[r2SCAN] monoclinic In₇Si in Pm, No. 6: volume = 26 Å³ per atom
[r2SCAN] hexagonal ordered CrTe₀.₅Se₀.₅ in P6̄m2, No. 187: net magnetic moment = 2.0 μB per atom
[HSE06+D3] monoclinic Nb₂MoO₇ in P2₁/c, No. 14: calculated band gap = 0.2 eV
[HSE06] rhombohedral Mg₃Al₃N₅ in R3m, No. 160: net magnetic moment = 0.0 μB per atom
[r2SCAN] monoclinic GeNbO in P2₁/c, No. 14: formation energy = -1.5 eV per atom
[r2SCAN] tetragonal NaSrP in P4/nmm, No. 129: net magnetic moment = 0.0 μB per atom
[HSE06] rhombohedral manganous sulfide in R3̄m, No. 166: calculated band gap = 3.2 eV
[r2SCAN] Ta7Ge in F4132, no spin: density = 15.77 g/cm³, cohesive energy = 7.60 eV/atom, states at Fermi level = 0.866 per eV per atom
[r²SCAN+DMFT at 600 K, paramagnetic] trigonal V₅CrGa₃N₃ in P31m, No. 157, double counting: following, bands: r2scan, kelvin: 600: paramagnet's gap by DMFT = 0.0 eV, lasting local moment by DMFT = 1.51 μB, instantaneous local moment by DMFT = 2.45 μB
[r2SCAN] tetragonal TiNb₃Fe₄Al₁₆ in P4/mmm, No. 123: shear modulus = 93 GPa, Young's modulus = 226 GPa
[r²SCAN+D4] CdGaBiSe in R3m: net magnetic moment = 0.0 μB per atom
[r2SCAN] orthorhombic SrV₃NSe₄ in Amm2, No. 38: calculated band gap = 0.3 eV
[r²SCAN+rVV10] monoclinic Cr₂SnTe₅ in P2₁/m, No. 11 (remark: the magnetic order is undecided): largest atomic moment = 3.12 μB, magnetisation = 0.10 T, size of the spin polarisation at Fermi level = 8 %, lead of parallel spins over the best other order = -5 meV per magnetic atom
[r2SCAN] tetragonal Fe₃RuAl₈ in P4₂/mnm, No. 136: density = 5.18 g/cm³, energy above competing phases = 16 meV/atom, cohesive energy = 4.45 eV/atom, states at Fermi level = 0.03 per eV per atom
[BEEF-vdW against the same mixture relaxed again] monoclinic Zr₄W₄Re₅ in C2/m, No. 12, compare: mixture: energy in BEEF-vdW above the mixture of its competing phases = 33 meV per atom
[DD-r²SCANH with spin-orbit coupling] monoclinic bismuth orthoniobate in Cc, No. 9: excess of the least direct gap over the band gap by DD-r2SCANH = 0.23 eV